TiV$_2$C$_2$ (Immm), (010) slab, 8.0 Å film by optB86b-vdW => N(E) within ~0.2 eV of E$_F$ 0.584 states/eV per atom